According to vdW-DF-cx, SrCaCu2O4 in I4/mmm, tetragonal has a magnetic moment per atom of 0.00 Bohr magnetons per atom.

At the r2SCAN meta-GGA level, MgSc2Te4 in Fd-3m, cubic shows a magnetic moment per atom of 0.00 Bohr magnetons per atom.

According to r2SCAN+rVV10, LaScN2 in R-3m, rhombohedral has a magnetic moment per atom of 0.00 Bohr magnetons per atom.

According to r2SCAN meta-GGA, Pd2MnIn in Fm-3m, cubic has a magnetic moment per atom of 1.11 Bohr magnetons per atom.